First-principles data

Within HSE (33% exact exchange) with PBEsol spin-orbit shift, a crystal of ZnTe grown at anion share 0.75 and a temperature of 900 °C, with copper doping of 10^16.7 per cm³ is found to have an acceptor ionisation energy of 0.0978 eV.
Within HSE (33% exact exchange) with PBEsol spin-orbit shift, Cd/Se co-doped GaSb (Cd: 10^19.3 cm⁻³, Se: 10^18.3 cm⁻³, growth temperature: 400 °C, anion share: 0) is found to have an acceptor ionisation energy of 0.0128 eV.
Within HSE (25% exact exchange in Si, 33% in Ge), Si–25% Ge alloy with aluminum doping of 10^19.6 cm⁻³, grown at 900 °C under a hydrogen partial pressure of 10^−1 bar and post-annealed at 300 °C is found to have an acceptor ionisation energy of 0.0328 eV.
Cu2O, doped with 10^15 cm⁻³ Li, grown at 1100 °C with anion share 1 was studied in our DFT code (r2SCAN), where its acceptor ionisation energy equals 0.145 eV and its log10 of the compensating charge density in cm⁻³ equals 17.31.
Within HSE (33% exact exchange) defect calculations, a crystal of InP grown at anion share 0 and a temperature of 950 °C, with magnesium doping of 10^17.3 per cm³ is found to have an acceptor ionisation energy of 0.0331 eV.
Within our DFT code (r2SCAN), CuInSe2, doped with 10^18.5 cm⁻³ Zn, grown at 750 °C with anion share 1 and copper share 1 and 10^−2 bar of hydrogen, annealed at 400 °C is found to have an acceptor ionisation energy of 0.0386 eV.
Within HSE06 with charged-cell correction, Al-doped 4H-SiC (N_Al = 10^18.8 cm⁻³, T_growth = 1800 °C, anion share = 1) is found to have an acceptor ionisation energy of 0.213 eV.
a crystal of SnO grown at anion share 1 and a temperature of 500 °C, with sodium doping of 10^18.8 per cm³ was studied in HSE (33% exact exchange), where its acceptor ionisation energy equals 0.0606 eV.
Within HSE06 with charged-cell correction, a solid solution of 30 mol% WS2 in MoS2, Nb-doped at a level of 10^20.7 cm⁻³, grown under hydrogen (10^−4 bar, 1100 °C, anion share 0.75) and thermally annealed at 675 °C (remark: hydrogen from H2 or its compound with the anion, whichever gives it the lower chemical potential) is found to have an acceptor ionisation energy of 0.170 eV.
Within our DFT code (r2SCAN), Ga2O3, doped with 10^16 cm⁻³ Be, grown at 750 °C with anion share 1 and 10^0 bar of hydrogen, annealed at 750 °C (remark: hydrogen from H2 or its compound with the anion, whichever gives it the lower chemical potential) is found to have an acceptor ionisation energy of 0.385 eV.
CuGaSe2 grown at 525 °C (anion share 1, Cu share 1) with Zn at a doping level of 10^16.2 cm⁻³ was studied in our DFT code (r2SCAN), where its acceptor ionisation energy equals 0.0408 eV and its log10 of the compensating charge density in cm⁻³ equals 18.09.
Within HSE (33% exact exchange) with PBEsol spin-orbit shift, GaSb, doped with 10^20 cm⁻³ Zn, grown at 700 °C with anion share 0.75 and 10^−1 bar of hydrogen, annealed at 400 °C is found to have an acceptor ionisation energy of 0.0106 eV.
Within VASP (PBEsol), a solid solution of 48 mol% AlN in GaN, Mg-doped at a level of 10^15.2 cm⁻³, grown under hydrogen (10^0 bar, 1400 °C, anion share 1) and thermally annealed at 900 °C (remark: hydrogen from H2 or its compound with the anion, whichever gives it the lower chemical potential) is found to have an acceptor ionisation energy of 0.234 eV.
a crystal of SnSe grown at anion share 1 and a temperature of 400 °C, with sodium doping of 10^19 per cm³ was studied in HSE (33% exact exchange), where its acceptor ionisation energy equals 0.00300 eV.
a crystal of GaAs grown at anion share 0.5 and a temperature of 700 °C, with magnesium doping of 10^17.55 per cm³ was studied in HSE (33% exact exchange) with charged-cell correction, where its acceptor ionisation energy equals 0.0209 eV.
Within VASP (PBEsol with hybrid band edges), GeO2 with 45% SnO2, doped with 10^15.6 cm⁻³ Al, grown at 700 °C with anion share 0.9 and 10^0 bar of hydrogen, annealed at 200 °C (remark: hydrogen from H2 or its compound with the anion, whichever gives it the lower chemical potential) is found to have an acceptor ionisation energy of 0.632 eV.
Within VASP (PBEsol with hybrid band edges), a solid solution of 50 mol% GaN in AlN, Mg-doped at a level of 10^15 cm⁻³, grown under hydrogen (10^0 bar, 1400 °C, anion share 1) and thermally annealed at 900 °C (remark: hydrogen from H2 or its compound with the anion, whichever gives it the lower chemical potential) is found to have an acceptor ionisation energy of 0.874 eV.
a crystal of ZnTe grown at anion share 0.4 and a temperature of 1000 °C, with phosphorus doping of 10^19.42 per cm³ was studied in HSE (33% exact exchange) with PBEsol spin-orbit shift, where its acceptor ionisation energy equals 0.0447 eV.
gallium-doped Ge–30% Si alloy grown at 900 °C with a dopant concentration of 10^20.35 cm⁻³ was studied in HSE (25% exact exchange in Si, 33% in Ge), where its acceptor ionisation energy equals 0.0223 eV.
Within VASP (PBEsol), germanium doped with 10^20.5 gallium atoms/cm³ and 10^20.1 arsenic atoms/cm³ at a growth temperature of 900 °C is found to have an acceptor ionisation energy of 0.00790 eV and a solid solubility as log10(atoms/cm³) of 21.01.
Within VASP (PBEsol with hybrid band edges), GeO2 grown in a hydrogen ambient (10^0 bar, 1100 °C, anion share 1) with Ga at a doping level of 10^15 cm⁻³ and given a post-growth anneal at 1025 °C (remark: hydrogen from H2 or its compound with the anion, whichever gives it the lower chemical potential) is found to have an acceptor ionisation energy of 0.178 eV.
SnS, doped with 10^15 cm⁻³ Ag, grown at 500 °C with anion share 1 was studied in HSE (33% exact exchange) with charged-cell correction, where its acceptor ionisation energy equals 0.00141 eV.
Within VASP (PBEsol with hybrid band edges), Mg-doped (10^17 cm⁻³) GaN alloyed with 25% AlN and grown at 1050 °C with an anion share of 1 is found to have an acceptor ionisation energy of 0.702 eV.
Within HSE06 with charged-cell correction, a crystal of MoS2 grown at anion share 0 and a temperature of 480 °C, with niobium doping of 10^18.3 per cm³ is found to have an acceptor ionisation energy of 0.167 eV.
Within HSE06 with charged-cell correction, aluminum-doped 4H-SiC with a doping concentration of 10^20 cm⁻³, grown at 2100 °C, an anion share of 1 and a hydrogen pressure of 10^−1 bar (remark: hydrogen from H2 or its compound with the anion, whichever gives it the lower chemical potential) is found to have an acceptor ionisation energy of 0.213 eV.
Within VASP (PBEsol), CuGaS2, doped with 10^18 cm⁻³ Zn, grown at 900 °C with anion share 1 and copper share 1 is found to have an acceptor ionisation energy of 0.0851 eV and a thermodynamic supersaturation of -0.786 eV.
Within HSE (33% exact exchange), a crystal of SnS grown at anion share 0.9 and a temperature of 600 °C, with sodium doping of 10^20.02 per cm³ is found to have an acceptor ionisation energy of 0.00140 eV.
Within VASP (PBEsol), 40% CuGaS2-alloyed CuGaSe2:Zn (N_Zn = 10^20.7 cm⁻³, T_growth = 950 °C, anion share = 1, Cu share = 1) is found to have an acceptor ionisation energy of 0.0585 eV and a thermodynamic supersaturation of -0.243 eV.
ZnO grown in a hydrogen ambient (10^0 bar, 1000 °C, anion share 1) with Na at a doping level of 10^17 cm⁻³ and given a post-growth anneal at 900 °C was studied in HSE (33% exact exchange) with charged-cell correction (remark: hydrogen from H2 or its compound with the anion, whichever gives it the lower chemical potential), where its acceptor ionisation energy equals 0.508 eV.
Within HSE (33% exact exchange), GaN, doped with 10^15.2 cm⁻³ Mg, grown at 800 °C with anion share 1 is found to have an acceptor ionisation energy of 0.461 eV.
Zn-doped (10^19.9 cm⁻³) AlSb alloyed with 33% GaSb and grown at 700 °C with an anion share of 0.6 was studied in HSE (33% exact exchange) with Kumagai-Oba correction, where its acceptor ionisation energy equals 0.0261 eV.
a crystal of CdTe grown at anion share 0.27 and a temperature of 1000 °C, with arsenic doping of 10^16.8 per cm³ was studied in HSE (33% exact exchange) with PBEsol spin-orbit shift, where its acceptor ionisation energy equals 0.0821 eV.